1. In<sub>3</sub>Y<sub>2</sub>SbTe<sub>6</sub> in Cm: GGA-PBEsol average nearest-neighbor distance around Y (CN = 6) 3.063 Å, average nearest-neighbor distance around Sb (CN = 6) 3.061 Å
2. LaHgHfAs3 in P21/m: MACE-MPA-0 (machine-learned potential) cell volume per atom 23.6 Å3/atom
3. Sr<sub>2</sub>AgHg in Amm2: PET-OMAD-S (machine-learned potential) compression modulus 28 GPa
4. YMnFeAl<sub>2</sub>C in Pmmm: HSE (remark: doubtful: the cell and its end members may not have kept one structure) enthalpy of mixing ΔH<sub>mix</sub> from the P4/mmm end members YMn<sub>2</sub>Al<sub>2</sub>C and YFe<sub>2</sub>Al<sub>2</sub>C -109.3 meV per atom